CuAlGe$_2$P$_4$ in I$\bar{4}$, tetragonal, Si dopant on an Al site, sublattice concentration 1/4 by GGA-PBEsol (remark: doubtful: it includes the strain energy of another functional's geometry) -> substitution energy 1.2 eV
magnesium copper phosphide MgCuP in Pnma, orthorhombic, Ni dopant on a Cu site, sublattice concentration 1/8 by PET-OMat-S (machine-learned potential) -> substitution energy -0.4 eV
GaAl5As4Sb2 in P1, Si substituting for Al (site 3 of 5), 1 in 10 by SevenNet-0 (machine-learned potential) -> substitution energy 1.1 eV
wurtzite gallium nitride, In dopant on a Ga site, sublattice concentration 1/18 by GGA-PBE -> substitution energy 1.5 eV
Al2 Ga1 In1 O6 in R3, Sn_{Ga} center, 1 in 4 by GGA-PBE -> substitution energy 2.4 eV
cobalt nickel silicide CoNi$_3$Si$_8$ in Pmmm, orthorhombic, Pt dopant on a Ni site (site 2 of 2), sublattice concentration 1/6 by GGA-PBEsol -> substitution energy 0.1 eV
hexagonal diamond tin, substitutional P, sublattice concentration 1/36 by LDA (remark: doubtful: it includes the strain energy of another functional's geometry) -> substitution energy 0.7 eV
ordered Si$_{0.5}$Ge$_{0.5}$ in P6$_3$mc, hexagonal, Pb dopant on a Ge site (site 1 of 2), sublattice concentration 1/16 by MACE-MPA-0 (machine-learned potential) -> substitution energy 1.2 eV
B20 ruthenium monosilicide, Al dopant on a Si site, sublattice concentration 1/16 by GGA-PBE (remark: doubtful: it includes the strain energy of another functional's geometry) -> substitution energy 0.1 eV
palladium silicide in P31m, trigonal, Bi dopant on a Si site (site 2 of 2), sublattice concentration 1/9 by LDA (remark: doubtful: it includes the strain energy of another functional's geometry) -> substitution energy 3.2 eV
ordered WGe$_{0.5}$Si$_{1.5}$ in Cmmm, orthorhombic, Mo dopant on a W site (next to 10 Si), sublattice concentration 1/8 by r²SCAN -> substitution energy -0.5 eV
silver aluminum telluride in R$\bar{3}$m, rhombohedral, Sb dopant on a Te site, sublattice concentration 1/14 by PET-MAD-S 1.6 (machine-learned potential) -> substitution energy 1.0 eV
ordered Mg$_{0.5}$Cd$_{0.5}$Te in R3m, rhombohedral, In dopant on a Mg site, biaxially strained by -2% in the (0001) plane ({111} in cubic notation), substituted fraction 1/7 by MACE-MPA-0 (machine-learned potential) -> substitution energy 1.6 eV
ThPd$_4$Al$_8$ intermetallic in C2/m, monoclinic, Ag dopant on a Pd site, sublattice concentration 1/8 by GGA-PBEsol -> substitution energy 1.6 eV
magnesium silver antimonide in F$\bar{4}$3m, cubic, Ge dopant on a Sb site, sublattice concentration 1/8 by GGA-PBEsol (remark: doubtful) -> substitution energy 0.4 eV
indium gallium aluminum oxide InGa$_2$AlO$_6$ in R3, rhombohedral, Ge dopant on an Al site, sublattice concentration 1/4 by LAK (remark: doubtful: it includes the strain energy of another functional's geometry) -> substitution energy 5.7 eV
ZrTiS$_3$Se in P3m1, trigonal, As dopant on a S site (site 2 of 3), sublattice concentration 1/12 by LDA -> substitution energy 2.4 eV
indium aluminum nitride InAl$_5$N$_6$ in Cm, monoclinic, Sn dopant on an Al site (site 5 of 5), sublattice concentration 1/15 by SCAN (remark: doubtful: it includes the strain energy of another functional's geometry) -> substitution energy 5.6 eV
WMoSeTe$_3$ in P$\bar{3}$m1, trigonal, Bi dopant on a Te site (site 2 of 3), sublattice concentration 1/18 by optB88-vdW (remark: doubtful: it includes the strain energy of another functional's geometry) -> substitution energy 1.5 eV
magnesium tin oxide MgSnO$_2$ in Pm, monoclinic, Al dopant on a Mg site (site 2 of 3), sublattice concentration 1/6 by r2SCAN+rVV10 (remark: doubtful: it includes the strain energy of another functional's geometry) -> substitution energy 0.7 eV
cubic STO in Pm$\bar{3}$m, cubic, Ni dopant on a Ti site, sublattice concentration 1/8 by GGA-PBEsol (remark: doubtful: it includes the strain energy of another functional's geometry) -> substitution energy 8.4 eV
CuBrI in P$\bar{4}$m2, tetragonal, Se dopant on a Br site, sublattice concentration 1/8 by GGA-PBE (remark: doubtful: it includes the strain energy of another functional's geometry) -> substitution energy 1.4 eV
Ni$_2$CuSn intermetallic in Amm2, orthorhombic, Pb dopant on a Sn site (site 1 of 2), sublattice concentration 1/8 by r²SCAN (remark: doubtful: it includes the strain energy of another functional's geometry) -> substitution energy 1.1 eV
211 MAX phase vanadium aluminum carbide, Hg dopant on an Al site, sublattice concentration 1/8 by PET-OMAD-S (machine-learned potential) -> substitution energy 0.9 eV
GeBiSbTe4 in R3m, #160, selenium-for-tellurium substitution (next to 3 Bi), 1 in 16 by LDA (remark: doubtful: it includes the strain energy of another functional's geometry) -> substitution energy -0.2 eV
LuAu2In in Fm-3m, Ag substituting for Au, 1 in 16 by r²SCAN -> substitution energy 0.6 eV
hafnium zirconium titanium nitride HfZrTiN$_3$ in P3m1, trigonal, F dopant on a N site (next to 3 Hf and 3 Zr), sublattice concentration 1/12 by GGA-PBEsol -> substitution energy 1.2 eV
ordered In$_{0.5}$Al$_{0.5}$N in I$\bar{4}$2d, tetragonal, Sn dopant on an In site, sublattice concentration 1/8 by r2SCAN+rVV10 (remark: doubtful: it includes the strain energy of another functional's geometry) -> substitution energy 1.3 eV
molybdenum vanadium sulfide MoVS$_4$ in P$\bar{6}$m2, hexagonal, Cl dopant on a S site (next to 3 Mo), sublattice concentration 1/16 by SevenNet-l3i5 (machine-learned potential) (remark: doubtful: it includes the strain energy of another functional's geometry) -> substitution energy 0.3 eV
2H-aluminum phosphide, Pb dopant on an Al site, sublattice concentration 1/18 by GGA-PBEsol -> substitution energy 2.4 eV
titanium chromium phosphide TiCrP in P$\bar{6}$2m, hexagonal, Mn dopant on a Cr site, sublattice concentration 1/9 by GGA-PBEsol -> substitution energy -0.4 eV
B20 RhGe in P213, As substituting for Ge, 1 in 16 by r²SCAN -> substitution energy 0.5 eV